Calculated properties

Formula, Symmetry, Functional, Remark, Harmonic mean of the directional hole effective masses [m₀]
ordered Ge0.5Sn0.5O2, P21/m, RPBE, doubtful, 2.574